Computed values

We ran PET-MAD-S 1.6+D3(BJ) (machine-learned potential) on ordered Ge₀.₂Si₀.₈C (I4̄m2) and found that its elastic constant C44 is 228.2 GPa, its isotropic Poisson ratio (VRH) is 0.172, its calculated Vickers hardness (empirical relation) is 26.12 GPa, its polycrystalline longitudinal sound velocity is 10.63 km s⁻¹, its transverse elastic wave velocity in the polycrystal is 6.695 km s⁻¹ and its elastic Debye temperature θD is 1001 K. When GaAl4P5 (I-4) (+1% biaxial strain in the (110) plane, other dimensions held) is calculated with DFT (PBEsol) (remark: without LO-TO splitting), the highest-frequency Γ mode without LO–TO splitting is 426 cm-1. We ran DFT (r2SCAN) on Pb3Ge4 (R-3m) and found that its mean atomic volume is 30.6 Å^3/atom. We ran DFT (PBEsol) on Al₅P₂As₂Sb (R3m) (P = 3 GPa) (remark: doubtful: the gap is so narrow that the bands may be crossed or inverted) and found that its computed band gap Eg is 0.09 eV. We ran hybrid DFT (HSE06) on LiMnBr₄ (I4̄) and found that its mean atomic volume is 34.3 Å^3/atom. When As₄S₃O (P1) is calculated with r2SCAN+rVV10, the computed band gap Eg is 0.49 eV. We ran WC on Ca₂LaY (P4mm) and found that its mean atomic volume is 36.1 Å^3/atom. We ran hybrid DFT (HSE06) on CsTlSnCl5Br (Imm2) and found that its crystal density is 3.962 g/cm3, its mean nearest-neighbor separation is 2.702 angstrom, its length of lattice vector a is 7.314 angstrom, its cell length b is 7.645 angstrom, its c is 10.69 angstrom and its Sn-site bond length averaged over the 6 nearest neighbours is 2.474 angstrom. When Cu₂In₂STe₃ (C2) is calculated with hybrid DFT (HSE06), the computed band gap Eg is 0.96 eV. When Mg₂ScWS₆ (R3) is calculated with WC, the electronic density of states near the Fermi level (within about 0.4 eV) is 0.418 states/eV per atom. We ran DFT (PBEsol) on MgMoRuIr (F-43m) (on the lattice of MgTaRuIr) and found that its magnetization M is 0.00 μ_B/atom. When SrCaPI (R3m) is calculated with DFT (r2SCAN), the mean atomic volume is 32.3 Å^3/atom. When BSe (R-3m) is calculated with GW (G0W0 from r2SCAN), the computed min. direct gap is 4.359 eV. When InSbNAs (R3m) (on the lattice of InGaNAs) is calculated with TASK, the electronic density of states near the Fermi level (within about 0.2 eV) is 0.302 states/eV per atom. When Mg₂Zn₂S₃Te (P3m1) is calculated with DFT (LDA), the Voigt–Reuss–Hill shear modulus is 21.02 GPa, the VRH Young's modulus is 56.69 GPa, the elastic constant C11 is 91.03 GPa, the elastic constant C12 is 48.93 GPa, the elastic constant C13 is 41.75 GPa and the elastic constant C33 is 115.2 GPa. We ran hybrid DFT (HSE06) on Ga₂Al₂N₃P (P3m1) (+1.6% isotropic strain within the (0001) plane) and found that its lowest q = 0 optical phonon frequency ν_opt (minus sign if imaginary) is 79.55 cm-1.